Computed values

Formula & Space group & System & Theory & Remark & Result & experiment \\
\hline
rhombohedral LaLuAsBi & R3m, #160 & - & rSCAN & - & N(E) within ~0.2 eV of E$_F$ 0.132 states/eV per atom & - \\
rhombohedral IrCo$_2$CuAl$_4$ & R$\bar{3}$m, #166 & - & LAK & doubtful: it includes the strain energy of another functional's geometry & ΔH$_f$ -0.50 eV per atom & - \\
Ga5Al2Sb7 & I-4m2 & +1.2% uniaxial strain along [001] & r²SCAN & - & volume 29.2 A^3/atom & - \\
PdGeF6 & R-3m & - & HSE06 & - & effective mass of electrons 1.10 m0 & - \\
tetragonal FeCo$_2$Rh & I$\bar{4}$m2, #119 & - & HSE06 & doubtful: it includes the strain energy of another functional's geometry & ΔH$_f$ -0.19 eV per atom & - \\
CsCl-type CuTi & - & - & r²SCAN & - & elastic-constant Debye temperature T$_D$ 375.1 K & Cu0.5Ti0.5 (alloy, amorphous): Debye temperature = 326 K (calorimetric, melt-spun ribbon, from low-temperature T^3 term, pulse calorimetry) \\
trigonal Cu$_6$Hf$_2$TaAs$_6$ & P$\bar{3}$1m, #162 & under biaxial strain of +1.5% in the (11$\bar{2}$0) plane & r²SCAN & - & out-of-plane strain normal to (11$\bar{2}$0) -1.438 % & - \\
rhombohedral CaAuAl$_4$Ge$_2$ & R$\bar{3}$m, #166 & - & PET-OMat-S (machine-learned potential) & - & ΔH$_f$ -0.41 eV per atom & - \\